DFT results

HSE06 gives orthorhombic K₃CrO₄ (space group Fmm2) a sizes of the largest moments within atomic spheres (Cr) of 0.78 μB. HSE06 gives cubic RhSi₆₄ (space group P4̄3m) a sizes of the largest moments within atomic spheres (Rh) of 0.43 μB. HSE06 gives trigonal KNiRhBr₆ (space group P312) a sizes of the largest moments within atomic spheres (Ni) of 1.65 μB. HSE06 predicts that triclinic CuIn₂GeO₆ (space group P1) has a sizes of the largest moments within atomic spheres (Cu) of 0.76 μB.